DFT results

orthorhombic SmVO₃ was studied in HSEsol, where its net magnetic moment μ equals 1.40 μB/atom.

Within r2SCAN+rVV10, a (1 1 0)-oriented V₂Mn₃Al surface [P4/mmm] (t_film = 8.1 Å) (remark: doubtful) is found to have a net magnetic moment μ of 0.85 μB/atom.